Calculated properties

| Compound | Symmetry | Method | Second-order elastic constant C11 [GPa] | Second-order elastic constant C12 [GPa] | Second-order elastic constant C13 [GPa] | Second-order elastic constant C33 [GPa] | Second-order elastic constant C44 [GPa] |
|---|---|---|---|---|---|---|---|
| tetragonal Bi2OTe2 | P4/nmm | PET-OMat-S+D3(BJ) (machine-learned potential) | 83.40 | 50.97 | 46.22 | 58.72 | -0.17 |